First-principles data

- Si3CGe2 [C2221]: DFT (r2SCAN) length of lattice vector a 5.184 Å, cell length b 15.17 Å, length of lattice vector c 5.122 Å
- Mn4BeSn7 [Immm], intermediate pair configuration: MACE-MPA-0 (machine-learned potential) pair association energy (negative favors association) -0.368 eV
- InAlSe2 [Cc]: BEEF-vdW hole effective mass (harmonic mean over directions) 0.544 m0
- Pd2AuAgSn4 [P-3m1]: DFT (PBEsol) ΔE_f -0.3 eV atom⁻¹
- MgScZnIn [F-43m], substitutional silver impurity at the magnesium site, sublattice concentration 1/8: hybrid DFT (HSE06) D(E) averaged from about 0.4 eV below to about 0.4 eV above E_F 0.292 states/eV per atom
- CsBC4N4 [C2/c], substitutional germanium impurity at the boron site, sublattice concentration 1/4: r2SCAN+D3(BJ) (remark: doubtful: it includes the strain energy of another functional's geometry) ΔE_sub 4.5 eV
- Ba2Pt6SiAs [R-3m]: DFT (PBEsol) bulk modulus B_0 127 GPa
- wolframite InNbO4, substitutional aluminum impurity at the indium site, sublattice concentration 1/4: DFT (r2SCAN) ΔE_sub -2.8 eV
- ordered Si0.5Ge0.25Sn0.25 [Pmm2]: hybrid DFT (HSE06) D(E) averaged from about 0.4 eV below to about 0.4 eV above E_F 0.039 states/eV per atom
- TaNiGa [P-6m2], (11-20) facet, 4.1 Å thick: DFT (r2SCAN) surface energy σ 2.0 J/m^2
- FePt2Ni, (100) film, about 9 Å thick, with Ru for the outermost Fe: DFT (PBEsol) total magnetic moment per atom 0.9 Bohr magnetons per atom
- Mg6Pt5Ag [P2/m], (001) facet, 20.5 Å thick: HISS D(E) averaged from about 0.2 eV below to about 0.2 eV above E_F 0.232 states/eV per atom
- YScAgZn [F-43m]: DFT-LDA calculated VBM–CBM gap 0.0 eV
- MoZn3 [Pm-3m], (111) facet, 6.6 Å thick: DFT (r2SCAN) D(E) averaged from about 0.2 eV below to about 0.2 eV above E_F 0.863 states/eV per atom
- Pd5SnTe2 [I4/mmm], isolated sheet, thickness of 2 layers: HISS D(E) averaged from about 0.2 eV below to about 0.2 eV above E_F 0.328 states/eV per atom
- Ba2Mg2Ga [C2/c], neutral gallium interstitial, 40 atoms per supercell: hybrid DFT (HSE06) D(E) averaged from about 0.4 eV below to about 0.4 eV above E_F 0.523 states/eV per atom
- MgScZrIr [F-43m], (110) facet, 4.7 Å thick: SCAN+rVV10 work function Φ 3.9 eV
- NbMoPt14 [P4/mmm], neutral vacancy on the platinum sublattice (site 5 of 5), pure-element reservoirs, 32-atom supercell: DFT (r2SCAN) defect formation energy 1.3 eV
- ordered Cs0.5Rb0.5Ag3TeS [Cm]: MACE-MPA-0 (machine-learned potential) ΔE_f -0.4 eV atom⁻¹
- Bi2S2Se, neutral vacancy on the selenium sublattice in a sheet, 35 atoms per supercell: DFT (r2SCAN) calculated largest gap near E_F 0.782 eV, calculated ε(lowest unoccupied) − ε(highest occupied) 0.748 eV
- Pd6BiAs [C2/m]: DFT (PBEsol) D(E) averaged from about 0.4 eV below to about 0.4 eV above E_F 0.627 states/eV per atom
- ceria (CeO2), neutral zinc interstitial, 24 atoms per supercell: DFT (r2SCAN) total spin magnetic moment of the cell 2 μ_B, maximum site-projected spin moment 0.323 μ_B
- W3VS6Se2 [Imm2], neutral selenium-on-tungsten antisite defect (next to 6 S), 24 atoms per supercell: DFT (r2SCAN) D(E) averaged from about 0.4 eV below to about 0.4 eV above E_F 0.242 states/eV per atom
- SnGeBi2Te5 [R3m], substitutional chlorine impurity at the tellurium site (next to 6 Bi), sublattice concentration 1/20: optB88-vdW (remark: doubtful: it includes the strain energy of another functional's geometry) ΔE_sub -0.7 eV
- Sr2PtNi3Ge4 [P-4m2]: rev-vdW-DF2 D(E) averaged from about 0.4 eV below to about 0.4 eV above E_F 0.580 states/eV per atom
- W2CoPt4Cu [P4/mmm]: DFT (r2SCAN) D(E) averaged from about 0.4 eV below to about 0.4 eV above E_F 0.990 states/eV per atom, maximum site-projected spin moment 1.962 μ_B, electron spin polarization in an energy window around E_F 0.41 %
- La4Ag2O [I4/mmm]: DFT (r2SCAN) D(E) averaged from about 0.4 eV below to about 0.4 eV above E_F 0.841 states/eV per atom
- Ni2Ge [P63/mmc], Sb substituting for Ge, 1 in 12: HISS D(E) averaged from about 0.4 eV below to about 0.4 eV above E_F 0.358 states/eV per atom
- HfS2 [Fd-3m], (001) facet, 10.2 Å thick: hybrid DFT (HSE06) electron affinity χ 4.8 eV
- VSe2 [Cmcm]: HSE06+D3(BJ) maximum site-projected spin moment 1.345 μ_B
- SrScPt2In [I-4m2], Mg substituting for In, 1 in 5: BLYP (remark: doubtful: it includes the strain energy of another functional's geometry) ΔE_sub -0.6 eV
- Zr5Pb3Se [P63/mcm], neutral Pb interstitial, 36-atom cell, from the pure elements: r2SCAN+SOC (remark: doubtful: it includes the strain energy of another functional's geometry) defect formation energy 5.9 eV